First-principles data

HfTi<sub>2</sub>TaSi<sub>4</sub> (space group #47) was studied in LAK, where its density of electronic states g(E) within roughly 0.2 eV on either side of the Fermi level equals 0.512 states/eV per atom.
SrCaRu<sub>2</sub>O<sub>6</sub> (space group #44) was studied in DFT (PBE), where its density of electronic states g(E) within roughly 0.2 eV on either side of the Fermi level equals 0.625 states/eV per atom, its near-E<sub>F</sub> spin polarization equals -9.77 % and its largest local magnetic moment (spin contribution) equals 1.018 μB.
Within revPBE, rutile-type tungsten dioxide is found to have a density of electronic states g(E) within roughly 0.2 eV on either side of the Fermi level of 0.314 states/eV per atom.
Within r2SCAN meta-GGA, Ir<sub>2</sub>Si (space group #194) (lattice parameters set to Ni<sub>2</sub>Si values) is found to have a density of electronic states g(E) within roughly 0.2 eV on either side of the Fermi level of 0.331 states/eV per atom.
Within DFT (PBE), SrCaAl<sub>4</sub>Si<sub>4</sub> (space group #10) (remark: doubtful) is found to have a density of electronic states g(E) within roughly 0.2 eV on either side of the Fermi level of 0.106 states/eV per atom.
EuIn2As2 (space group P63/mmc) (+2% uniaxial strain along [1-100]) was studied in PBE+D3(BJ)+U (remark: doubtful), where its density of electronic states g(E) within roughly 0.2 eV on either side of the Fermi level equals 0.011 states/eV per atom.
Within DFT-LDA, TiMo<sub>3</sub>CN<sub>3</sub> (space group #156) (biaxially strained by +1.6% in the (0001) plane) is found to have a density of electronic states g(E) within roughly 0.2 eV on either side of the Fermi level of 0.322 states/eV per atom, a strain-induced change in total energy of 11.34 meV atom⁻¹ and a mean biaxial stress (tension positive) of 11.60 GPa.
HfMoN2 (space group P-6m2) (+1.5% biaxial strain in the (11-20) plane, other dimensions held) was studied in optB88-vdW, where its density of electronic states g(E) within roughly 0.2 eV on either side of the Fermi level equals 0.665 states/eV per atom, its strain-induced change in total energy equals 10.14 meV atom⁻¹ and its mean biaxial stress (tension positive) equals 9.459 GPa.